Computed values

Calculations on H2S adsorbed on α-cristobalite SiO2(101) with 4.9 OCH3 per nm² (coverage 0.61 per nm², intact) with rev-vdW-DF2//r²SCAN+rVV10 (remark: not checked against measurements; distant slab atoms move, so it may depend on the cell's size) yield an adsorption energy (negative if bound) of -0.25 eV.
With rev-vdW-DF2, we obtain for H2 on the (111) surface of rhodium precovered with 7.9 hydrogen atoms per nm² (1.01 nm² cell) (remark: this method missed its lab check on clean surfaces) an adsorption energy E_ads (negative = bound) of -0.39 eV.
With HSE06-D3//r²SCAN+rVV10, we obtain for SiCl4 adsorbed on bare anatase TiO2(101) (coverage 0.86 per nm², intact) (remark: not checked against measurements; at best metastable, as a reacted form is lower in r2SCAN+rVV10) an adsorption energy (negative if bound) of -0.81 eV.
Calculations on CoCp2 adsorbed on fluorinated monoclinic HfO2(-111), with 18.3 F per nm² (coverage 0.76 per nm², intact) with RPBE-D3//r²SCAN+rVV10 (remark: not checked against measurements; the surface is metastable, as it has a lower form; a bond of the surface opens) yield an adsorption energy (negative if bound) of -1.13 eV.
With ωB97M-V//r²SCAN+rVV10, we obtain for pyridine adsorbed on bare Si(100), with buckled dimers (p(2×2)) (coverage 0.85 per nm², intact) (remark: the same calculation in r2SCAN+rVV10 missed its lab check) an adsorption energy (negative if bound) of -2.04 eV.
Calculations on iPrCpH adsorbed on hydroxylated α-Al2O3(0001), with 15.3 bridging OH per nm² (coverage 0.73 per nm², intact) with r²SCAN+rVV10 (remark: not checked against measurements) yield an adsorption energy (negative if bound) of -0.79 eV.
With r²SCAN+rVV10, we obtain for pyrrole adsorbed on bare Cu2O(111) (coverage 0.81 per nm², intact) (remark: the surface is metastable, as it has a lower form) an adsorption energy (negative if bound) of -1.70 eV.
With rev-vdW-DF2, we obtain for cyclo[C(CH2CH3)CH2CH2CH2CH2CH] adsorbed on Ru(10-15) (remark: this method missed its lab check) an adsorption energy E_ads (negative = bound) of -2.13 eV and an E_form using CH4 gas and H2 gas as references of 4.20 eV.
With HSE06-D3//r²SCAN+rVV10, we obtain for NMe3 adsorbed on 4H-SiC(0001), with one OH on each top Si atom (coverage 1.02 per nm², intact) (remark: not checked against measurements; an idealized termination) an adsorption energy (negative if bound) of -0.57 eV.
With RPBE-D3//r²SCAN+rVV10, we obtain for SF6 adsorbed at the bare (100) facet of MgO (coverage 0.71 per nm², intact) (remark: not checked against measurements) an adsorption energy (negative if bound) of -0.21 eV.
With RPBE//rev-vdW-DF2, we obtain for AlH2(N(CH3)2)/Mo(110) (remark: the same calculation in rev-vdW-DF2 missed its lab check) an adsorption energy E_ads (negative = bound) of -1.98 eV and an E_f (vs. Al(s), CH4(g), NH3(g), H2(g)) of 0.78 eV.
Calculations on SiCl4 on CsCl-type RuSi(110) terminated by both Ru and Si with rev-vdW-DF2 (remark: this method missed its lab check) yield an adsorption energy E_ads (negative = bound) of -0.42 eV and a ΔE_f (vs. HCl(g), SiH4(g), H2(g)) of -3.57 eV.
Calculations on Si2H6 adsorbed on Co/Si-terminated CoSi(100) with rev-vdW-DF2 (remark: this method missed its lab check; some starts fell apart, so it may be short-lived) yield an adsorption energy E_ads (negative = bound) of -2.26 eV and an E_form using SiH4 gas and H2 gas as references of -2.15 eV.
With rev-vdW-DF2//r²SCAN+rVV10, we obtain for CoCp2 adsorbed on Si0.5Ge0.5(100)-(2×1), with one Cl on each dimer atom (coverage 0.82 per nm², intact) (remark: not checked against measurements; the gap nearly closes, so it's sensitive to the cell and method; one random arrangement of the alloy) an adsorption energy (negative if bound) of -1.01 eV.
Calculations on atomic H adsorbed on amorphous Si3N4 with 4.3 F and 4.3 NH per nm² (coverage 0.86 per nm²) with HSE06-D3//r²SCAN+rVV10 (remark: not checked against measurements; one small patch, and a learned potential made the glass; the surface is metastable, as it has a lower form) yield an adsorption energy (negative if bound) of -0.73 eV and an E_ad referenced to 0.5 H2 of 1.54 eV.
Calculations on iPrOH adsorbed on bare cubic TaN(100), distorted (coverage 0.65 per nm², intact) with vdW-DF2 (remark: the same calculation in r2SCAN+rVV10 missed its lab check; the thin slab distorts; the surface is metastable, as it has a lower form) yield an adsorption energy (negative if bound) of -1.11 eV.
With r²SCAN+rVV10, we obtain for PhSH adsorbed on Co(0001), with a full layer of H in fcc hollows (coverage 1.19 per nm², intact) (remark: not checked against measurements) an adsorption energy (negative if bound) of -0.68 eV.
With RPBE//rev-vdW-DF2, we obtain for SiI4 adsorbed on Ni-terminated δ-Ni2Si(100) (axes b < a < c) (remark: the same calculation in rev-vdW-DF2 missed its lab check; some starts fell apart, so it may be short-lived) an adsorption energy E_ads (negative = bound) of -0.63 eV and a ΔE_f (vs. HI(g), SiH4(g), H2(g)) of -2.95 eV.
With rev-vdW-DF2, we obtain for SiH2Br2(ads) on Si-terminated MoSi2(112), tetragonal phase (remark: this method missed its lab check) an adsorption energy E_ads (negative = bound) of -0.47 eV and a ΔE_f (vs. HBr(g), SiH4(g), H2(g)) of -1.99 eV.
Calculations on CF4/fluorinated w-ZnO(10-10) (11.9 F nm⁻²) (coverage 0.75 per nm², intact) with ωB97M-V//r²SCAN+rVV10 (remark: not checked against measurements; the surface is metastable, as it has a lower form) yield an adsorption energy (negative if bound) of -0.28 eV.
Calculations on MeNH2 adsorbed on bare Ge(100), with buckled dimers (p(2×2)) (coverage 0.78 per nm², intact) with RPA+rSE@PBEsol//r²SCAN+rVV10 (remark: this method missed its lab check) yield an adsorption energy (negative if bound) of -1.42 eV.
Calculations on ZrCl4 adsorbed on bare InP(110) (coverage 0.68 per nm², intact) with rev-vdW-DF2//r²SCAN+rVV10 (remark: the same calculation in r2SCAN+rVV10 missed its lab check) yield an adsorption energy (negative if bound) of -1.23 eV.
With optB88-vdW//rev-vdW-DF2, we obtain for the H2O2/Ir(111) adsorption system (remark: the same calculation in rev-vdW-DF2 missed its lab check) an adsorption energy E_ads (negative = bound) of -0.66 eV and an E_form using H2O gas and H2 gas as references of 2.73 eV.
With HSE06-D3//r²SCAN+rVV10, we obtain for atomic F adsorbed on GaN(0001), with NH2 on three in four of the top Ga atoms and NH3 on the rest (coverage 0.95 per nm²) (remark: not checked against measurements; the slab has an unscreened polarization field; at best metastable, as a reacted form is lower in r2SCAN+rVV10) an adsorption energy (negative if bound) of -1.82 eV and an E_ad referenced to 0.5 F2 of -1.05 eV.